DFT results

r²SCAN+rVV10 gives Y₂InCl₇ (Pnma) a convex hull distance ΔE_hull of 0.0 meV per atom, a cohesive energy of 4.43 eV per atom and a mass per unit volume of 3.33 g/cc.